Computed values

Crystal, Space group, Method, Remark, Result, measured
ZrCrFe, C2/m, r²SCAN, -, Weiss temperature θ_W -282 K; magnon stiffness 818 meV Å²; exchange stiffness 13 pJ/m, -
VMnAlB2, #38, r²SCAN, -, Weiss temperature θ_W -644 K, -
Sr2MgPtO6, #225, r²SCAN, "With all its spins parallel, the crystal lies 15 meV per spin above this order in r2SCAN, which is far more than in the model. So its spins don't follow the model, and none of these values can be relied on", Weiss temperature θ_W 40 K, -
Co3Te4, #12, r²SCAN, -, Weiss temperature θ_W 5.7 K, -
MgTaMn4, #216, r²SCAN, -, Weiss temperature θ_W -1430 K, -
HfTiZn3, #63, r²SCAN, -, Weiss temperature θ_W 32 K, -
alpha-Eu2GeS4, -, r2SCAN+U, -, Weiss temperature θ_W 2.2 K, -
LaScMg2, #123, r²SCAN, -, Weiss temperature θ_W 12 K, -
Mn3WO6, #146, r²SCAN, -, Weiss temperature θ_W -311 K, -
hausmannite (Mn3O4), -, r²SCAN, -, Weiss temperature θ_W -397 K, Curie-Weiss temperature = -530 K
SrFe2C2, #139, r²SCAN, "The state that began with all its spins parallel has moments of quite other sizes, and lies 55 meV per spin above this order in r2SCAN, which is far less than in the model. So its spins don't follow the model, and none of these values can be relied on", Weiss temperature θ_W -822 K, -
VNiZn, #59, r²SCAN, "The state that began with all its spins parallel has moments of quite other sizes, and lies 2.3 meV per spin above this order in r2SCAN, which is far less than in the model. So its spins don't follow the model, and none of these values can be relied on", Weiss temperature θ_W -56 K, -
Co2GaAl, #123, r²SCAN, -, Weiss temperature θ_W -140 K, -
LaFe2Al2B, P4/mmm, r²SCAN, -, Weiss temperature θ_W -67 K, -
BiMnSe2Br, #12, r²SCAN, -, Weiss temperature θ_W -107 K, -
Ba2FeTiO6, #225, r²SCAN, -, Weiss temperature θ_W -1.7 K, -